Q: What does DD-PBE0 on HSE06 geometries give for chromium at the boron position in BN (space group F$\bar{4}$3m, #216) (charge +1, spin 1, about Td symmetry, nucleus: B with 4 N at 1.54 to 1.57 Å, 2.62 Å from the atom with the most spin, mean of 12 alike)?
A: The isotropic hyperfine parameter a for ¹¹B is 7.14 MHz, the b(¹¹B) (A∥ = a + 2b) is 1.59 MHz, the ¹¹B nuclear quadrupole coupling eQV_zz/h is -0.43 MHz and the spin density integrated over the atom's Voronoi cell is 0.011 electrons.